Simulation summary

a Sn₂RhZnSr(100) slab in P4/nmm (9.1 Å film) was studied in r2SCAN, where its work function equals 3.85 eV.
The (110) surface of TaFe in Pm-3m (8.6 Å film) was studied in LDA, where its work function equals 4.66 eV.